{"compound": "gaseous SbCl3(SMe2)⁻", "system": "doublet, anion of: trichloro(dimethyl sulfide)antimony", "method": "ωB97X-D3(BJ)", "Hirshfeld charge on Sb [e]": 0.23, "Hirshfeld q_min(Cl) [e]": -0.45, "highest Hirshfeld charge on any Cl atom [e]": -0.31, "Hirshfeld charge on the dimethyl sulfide ligand [e]": -0.03, "Hirshfeld spin on Sb": 0.79, "min. Hirshfeld spin on one Cl atom": 0.05}
{"compound": "gaseous SbCl3(NMe3)⁻", "system": "doublet, anion of: trichloro(trimethylamine)antimony", "method": "ωB97X-D3(BJ)", "Hirshfeld charge on Sb [e]": 0.27, "Hirshfeld q_min(Cl) [e]": -0.45, "highest Hirshfeld charge on any Cl atom [e]": -0.34, "Hirshfeld fragment charge of NMe3 [e]": -0.04, "Hirshfeld spin on Sb": 0.81, "min. Hirshfeld spin on one Cl atom": 0.05}